First-principles data

Al2Cu in Pmmm, (110) surface, 4.3 Å film by AM05 → density of states within about 0.2 eV of the Fermi level 0.489 states/eV per atom